Within transition-state theory on r2SCAN+rVV10, the reaction Si-N + H2O → Si-OH + H-N of one molecule with one Si-N bond in amorphous hydrogenated silicon carbonitride (a-SiCN:H) containing 39 at.% hydrogen (Si36N22C28H54 model) (one 1.75 Å Si-N bond singled out for a low TS, attacked Si center bearing 1 H and 3 N, outgoing N attached to 3 Si with its other bonds 113° and 122° from the one that breaks) (remark: not checked against measurements; the glass is a bond-switching model; the highest of 2 saddles; no tunnelling or back reaction) is found to have a base-10 logarithm of the ZPE-inclusive rate prefactor in s⁻¹ at 25 °C of 12.4, a common logarithm of the rate constant in s⁻¹ at T = 400 °C, given a molecule neighboring the bond of 4.8, a log₁₀ of the pseudo-first-order rate constant per bond in s⁻¹, in equilibrium with gas at 1 bar and 400 °C of 1.5, a base-10 logarithm of the ZPE-inclusive rate prefactor in s⁻¹ at 400 °C of 11.4, a common logarithm of the rate constant in s⁻¹ at T = 900 °C, given a molecule neighboring the bond of 7.3 and a log₁₀ of the pseudo-first-order rate constant per bond in s⁻¹, in equilibrium with gas at 1 bar and 900 °C of 3.2.